DFT results

formula  space group  system  theory  result
2H-Si₀.₅Ge₀.₅  -  uniaxial [1-100] strain of +1%  Tersoff (force field)  softest optical mode frequency at q = 0 (negative if unstable) 124.8 1/cm
HfS2  -  sheet, +1.5% biaxial strain in its plane  GGA-PBE  softest optical mode frequency at q = 0 (negative if unstable) 137.8 1/cm
hexagonal WC  P-6m2  -  PET-OMat-S (machine-learned potential)  softest optical mode frequency at q = 0 (negative if unstable) 565.9 1/cm
MnMo₂CoGe₂  P3m1  -  SevenNet-l3i5 (machine-learned potential)  softest optical mode frequency at q = 0 (negative if unstable) 85.19 1/cm
Al2PSb  R3m  -  PBE+D3  softest optical mode frequency at q = 0 (negative if unstable) 72.28 1/cm
Y2In3GaN6  Cm  -  PET-MAD-S 1.6 (machine-learned potential)  softest optical mode frequency at q = 0 (negative if unstable) 74.15 1/cm
Ge2SiC  P-6m2  -  rev-vdW-DF2  softest optical mode frequency at q = 0 (negative if unstable) -208.3 1/cm
ordered Sc₀.₅Al₀.₅N  P3m1  at the lattice parameters of AlGaN₂  r²SCAN  softest optical mode frequency at q = 0 (negative if unstable) 186.0 1/cm; average electronic part of the relative permittivity 5.387; polarization-averaged long-wavelength refractive index 2.321; Δn (ne − no) -0.039